{"formula": "gaseous Ga(C5Me5)Me", "case": "name: methyl(pentamethylcyclopentadienyl)gallium", "xc": "binary-encounter-Bethe (BEB) theory on G0W0 levels//ωB97X-D3(BJ)", "remark": "this method missed its lab check", "peak total electron-impact ionization cross section [Å²]": 34.3}
{"formula": "gaseous W(CO)2", "case": "name: dicarbonyltungsten", "xc": "binary-encounter-Bethe (BEB) theory on G0W0 levels//ωB97X-D3(BJ)", "remark": "not checked against measurements", "peak total electron-impact ionization cross section [Å²]": 13.7, "electron energy at the peak of the ionization cross section [eV]": 72}